Calculations on a Ta–Sc defect pair (TaHf–ScHf) in polar orthorhombic hafnium oxide in Pca21 (lowest-energy configuration for each charge state) with r²SCAN (remark: one charge would lose its carrier to a band; not checked against measurements) yield a transition level above valence band (+1/0) of -0.05 eV, a pressure coefficient of the transition level's height above the valence band (+1/0) of -1 meV/GPa and a pressure coefficient of the transition level's depth below the conduction band (+1/0) of 12 meV/GPa.
Calculations on an O atom (bonded to 3 Ga; 3.99 Å from the defect) at an O vacancy (charge 0; the missing O was bonded to 3 Ga; nearest metals Ga at 1.4 Å, Ga at 1.7 Å, Ga at 2.3 Å, Ga at 3.0 Å and Ga at 3.6 Å) in amorphous form of Ga2O3 with r²SCAN (remark: such values missed their lab check; a learned potential made the glass) yield a quadrupole coupling C_Q of ¹⁷O of 3.85 MHz and a field-gradient asymmetry η of 0.55.
Calculations on the reaction B-O-H* + InMe3 → B-O-InMe2* + CH4 (next cycle's ligand exchange; following O-H* + BCl3 → O-BCl2* + HCl and then O-BCl2* + H2O → O-BCl(OH)* + HCl and then O-BCl(OH)* + H2O → O-B(OH)2* + HCl; the grafted B is bonded to one O of the surface) on α-cristobalite SiO2(101) slab with 4.9 single Si–OH groups per square nanometer of surface (1.63 nm² surface cell) with RPBE//r2SCAN+rVV10 (remark: r2SCAN+rVV10 missed its lab check on barriers; other bonds change too) yield a reverse barrier (from the adsorbed products) of 1.60 eV.
Calculations on O vacancy with 2 added H atoms near the monoclinic HfO2(001)/amorphous SiO2 interface (d = 5.9 Å from interface 1 into m-HfO2) with TASK (remark: one site in one model; shallow levels aren't counted; the passivant doesn't stay bonded at the defect; its depth differs with its charge) yield a stable charge with the Fermi level at the VBM of monoclinic HfO2 of 4 e and a stable charge with the Fermi level at the CBM of monoclinic HfO2 of -4 e.
With PBEsol on r2SCAN geometries, we obtain for vacancy-assisted Mn migration in RhSi (rhodium silicide) in Pnma (at a Rh lattice site with a paired Rh vacancy, cell axes ordered b < a < c) (remark: the same calculation in r2SCAN missed its lab check; an upper bound) an activation energy of diffusion at a fixed vacancy concentration of 2.71 eV.
Calculations on one adsorbed F atom on an Mo(211) substrate with transition-state theory on r2SCAN+rVV10 (remark: this method missed its lab check on barriers; the slab's magnetism may be an artefact) yield a rate per path of hopping in the second easiest direction (25 °C) of 4.2e-07 s⁻¹, a rate per path of hopping in the second easiest direction (100 °C) of 0.0031 s⁻¹, a rate per path of hopping in the second easiest direction (250 °C) of 83 s⁻¹ and a rate per path of hopping in the second easiest direction (400 °C) of 24000 s⁻¹.
With RPBE, we obtain for Ta diffusing along the Rh(111)/TiN(111) CSL interface (N termination) (commensurate 16:13 interface supercell, rotated 13.9°, TiN strained -0.4%/-0.4%) (remark: the same calculation in r2SCAN missed its lab check; an idealized interface) an energy of the substitutional Ta above the most stable state of Ta there of 0.00 eV and an energy of the pair of substitutional Ta and a vacancy on Rh sites above the most stable state of Ta there of 0.29 eV.
With r²SCAN, we obtain for an O atom (bonded to 1 In, 1 Ga and 1 Zn; to 2 In, 1 Ga and 1 Zn without the defect; 2.78 Å from the defect) at an O vacancy holding one H (charge +1; as H on metal; the missing O was bonded to 1 In, 1 Ga and 1 Zn; nearest metals Zn at 1.8 Å, In at 2.0 Å, Ga at 2.5 Å, Ga at 3.3 Å and In at 3.7 Å) in a-InGaZnO4 obtained at a quenching rate of 3 K ps⁻¹ (remark: not checked against measurements; a learned potential made the glass; without the cell's charged background, about 0.2 eV higher per unit of positive charge; with the core hole its sign may differ) an initial-state O 1s binding-energy shift (relative to its element's mean in the defect-free film) of -0.37 eV and an initial-state O 1s binding-energy shift (relative to the same atom without the defect) of 0.14 eV.
With r2SCAN+rVV10, we obtain for one Ar atom in amorphous SnO2 network (at one cell's bottleneck, in a ring of 5 Sn and 5 O atoms, centred 1.63 Å from the nearest atom of the undisturbed glass, closest contact Ar to O 2.40 Å) (remark: not checked against measurements; a learned potential made the glass; bonds of the glass change) a barrier to permeation (highest point of the easiest path through the glass, relative to the free gas) of 4.37 eV, a barrier to diffusion (highest point of the easiest path through the glass, relative to the lowest site) of 4.29 eV and a zero-point correction to the barrier to permeation of 0.03 eV.
Calculations on Al on Mg's site next to B on Mg's site in MgO in Fm-3m (charge +1, Cs symmetry, local vibrational mode: the 2nd highest of 3) with HSE06 at r2SCAN's lattice (remark: its lab check passed, but had no case like this) yield a harmonic wavenumber of 800 cm-1.
Calculations on a Zr–Zn defect pair (ZrAl–ZnAl) in corundum (alumina) (charge +1, spin 1/2, about C1 symmetry, nucleus: Al with 6 O at 1.82 to 2.00 Å, 1.86 Å from the atom with the most spin) with DD-PBE0 on HSE06 geometries (remark: the isotropic part lacks core polarization) yield an isotropic ²⁷Al hyperfine coupling a of -27.9 MHz and an axial ²⁷Al hyperfine coupling b (A∥ = a + 2b) of 1.22 MHz.
Calculations on the gas-phase insertion reaction of SiHCl with AlH(CH3)2 giving Al(SiH2Cl)(CH3)2 with ωB97M-V//ωB97X-D3(BJ) yield a reaction enthalpy at 298 K of -176.5 kJ/mol, a Gibbs energy of reaction at 100 °C and 1 bar of -117.4 kJ/mol, a Gibbs energy of reaction at 200 °C and 1 bar of -100.9 kJ/mol, a Gibbs energy of reaction at 300 °C and 1 bar of -84.5 kJ/mol and a Gibbs energy of reaction at 400 °C and 1 bar of -68.1 kJ/mol.
With r²SCAN, we obtain for a H–Si defect pair (H_i–Si_In) in cubic indium phosphide in F-43m (charge 0, C3v symmetry, local vibrational mode: the 7th highest of 7, 2-fold degenerate, in a phonon gap) (remark: its lab check passed, but had no case like this) an isotope shift of the harmonic wavenumber (³⁰Si in place of ²⁸Si at the defect's Si) of -1.7 cm-1.
Calculations on an O atom (bonded to 2 In, 1 Ga and 1 Zn; 2.90 Å from the defect) at interstitial H (charge -1; as a hydroxyl; nearest metals Ga at 2.4 Å, In at 2.5 Å, Ga at 2.5 Å, Zn at 2.6 Å and Zn at 2.6 Å) in amorphous oxide with a metal composition of In:Ga:Zn = 5:1:6 with LAK on r2SCAN geometries (remark: such values missed their lab check; a learned potential made the glass; it may ionize in a larger cell; metals trap two of the electrons, and in HSE06 such forms are almost never as stable as charge +1; includes a lasting rearrangement of the glass) yield a quadrupole coupling C_Q of ¹⁷O of -1.59 MHz.
With DLPNO-CCSD(T)/CBS//B3LYP-D4 plus ωB97M-V/SMD solvation, we obtain for the formation of SiH(OH)(CH3)2 and H2O from SiH2(CH3)2 and H2O2 in aqueous solution (1 M in pure H2O, no dissociation, no explicit solvent waters) (remark: checked against only a few measurements) a Gibbs energy of reaction at 25 °C of -441.8 kJ/mol.
With harmonic transition-state theory on RPBE//rev-vdW-DF2, we obtain for H2O(ads) → OH(ads) + H(ads) on MeCp-covered Ru(0001) (1.9 MeCp/nm²) (1.59 nm² surface supercell) (remark: any barrier to entering the layer is left out) a log10 of the reaction probability per collision from the gas (300 °C, if the layer doesn't block it) of -7.7.
Calculations on a Cl atom (bonded to Mo) of intact adsorbed MoOCl4 on bare, distorted (100) surface of cubic TaN (adsorbate coverage of 0.65 per nm²) with r2SCAN+rVV10 (remark: the thin slab distorts; the surface is metastable, as it has a lower form; partly dissociated, with a bond stretched by over 18%; at best metastable, as a reacted form is lower) yield a bond length Cl-Mo of 2.38 Å and a height above the adsorbate-free surface's top heavy atom of 3.9 Å.
With B3LYP-D4/C-PCM, we obtain for the third intermediate along the aqueous HF2⁻ etching pathway of SnO2, modeled as Sn-O bond cleavage in the Sn(OH)3-OSn(OH)3 cluster (no further explicit waters, etchant at 1 mol/L, a path on which the metal first binds the new group; at this point: with the bond whole and a new group other than water on the metal) a Sn-O distance (bond to the leaving group) of 2.127 Å.
With RPBE ΔSCF on r2SCAN+rVV10 geometries, we obtain for an O atom (in C4CoO4; bonded to C; O-C 1.14 Å; one of 2 alike) of reacted Co2(CO)8 (split into 2 × C4CoO4 (on Cu)) on clean (111) surface of copper (adsorbate coverage of 1.14 per nm²) (remark: not checked against measurements; other products may be lower; a charge-transfer final state, so the main line may lie higher) a core-level O 1s binding-energy shift (relative to O bonded to C in gaseous Co2(CO)8, a mean over 6 such atoms, after adding the adsorbate-free surface's work function) of -2.14 eV.
With harmonic transition-state theory on r2SCAN+rVV10//rev-vdW-DF2, we obtain for H loss from cyclo[CCHCHCHCHCH]* to the surface, giving cyclo[CCCHCHCHCH]* + H*, on Pt(111) (remark: the same calculation in rev-vdW-DF2 missed its lab check on barriers) a log10 of the forward rate constant in s⁻¹ (200 °C) of 4.6, a log10 of the forward rate constant in s⁻¹ (300 °C) of 6.4, a log10 of the forward rate constant in s⁻¹ (400 °C) of 7.7 and a log10 of the backward rate constant in s⁻¹ (300 °C, per site at unit coverages) of 5.3.
Calculations on an O atom (bonded to 4 Hf at 2.12 to 2.29 Å; 4.0 Å from the defect's centre; 4.1 Å into the monoclinic HfO2(010) from the electrode's outer plane) at N on O's site (1.5 Å outside the electrode's outer plane) in a stack of monoclinic HfO2(010) between W(110) electrodes with r²SCAN (remark: one small model of the interface; atoms move off their sites) yield a Bader charge of O (ground state) of -1.40 e and a gain of electrons on the atom with a core hole (in the bands within about 1 eV of the Fermi level) of 0.00.
With GGA-PBEsol, we obtain for Ru diffusion along the Σ7 (321)[-111] symmetric tilt grain boundary in fcc Ir (remark: the same calculation in r2SCAN missed its lab check) a migration barrier of the pair of substitutional Ru and a vacancy on Ir sites (along [-111]) of 1.54 eV and a migration barrier of the pair of substitutional Ru and a vacancy on Ir sites (along [1-45]) of 1.57 eV.
Calculations on a C self-interstitial next to vanadium substituting for Si in 4H-silicon carbide (4H stacking, defect charge -1, Si site with 4×C at 1.88 to 1.89 Å plus C site with 4×Si at 1.89 Å) with r²SCAN (remark: such values missed their lab check) yield an initial-state C 1s binding-energy shift from the perfect crystal (one atom 0.8 Å from the defect's centre) of -0.90 eV, an initial-state C 1s binding-energy shift from the perfect crystal (mean over 3 atoms 2.2 Å from the defect's centre, the lower in value of 2 sorts there) of -1.21 eV, an initial-state C 1s binding-energy shift from the perfect crystal (one atom 2.2 Å from the defect's centre, the higher in value of 2 sorts there) of -0.69 eV, an initial-state Si 2p binding-energy shift from the perfect crystal (mean over 3 atoms 3.1 Å from the defect's centre, the lower in value of 2 sorts there) of -0.46 eV, an initial-state Si 2p binding-energy shift from the perfect crystal (mean over 3 atoms 3.1 Å from the defect's centre, the higher in value of 2 sorts there) of -0.36 eV and an initial-state C 1s binding-energy shift from the perfect crystal (one atom 3.3 Å from the defect's centre) of 0.12 eV.
Calculations on N_O with added H near the a-HfO2/a-In3GaZn2O8 interface (within non-crystalline In3GaZn2O8, 2.6 Å from interface no. 1) with HSE (remark: one site in one model; the passivant doesn't stay bonded at the defect; this method missed its lab check) yield an isotropic N-14 hyperfine coupling of the atom with the most spin (charge state +3) of 39.6 MHz.